{"formula": "cluster of 4 Pt atoms on the bare GaN(10-10) surface", "case": "most stable configuration found, no reaction with the surface", "xc": "GGA-PBEsol", "remark": "the same calculation in r2SCAN+rVV10 missed its lab check", "per-atom dissociation energy of the supported cluster into isolated adatoms [eV]": 0.81, "energy required to detach a single atom from the cluster onto the bare surface as an isolated adatom [eV]": 1.49, "energy per metal atom referenced to the bulk phase of the metal [eV]": 1.37, "reaction energy for dissociation into adsorbed fragments of 2 and 2 atoms [eV]": 2.05}
{"formula": "surface step CH₃C(O)O* + O* → CH₂C(O)O* + OH* on the (0001) face of cobalt", "xc": "optB88-vdW//rev-vdW-DF2", "remark": "not checked against measurements", "reaction energy for separately adsorbed reactants and products [eV]": 0.92}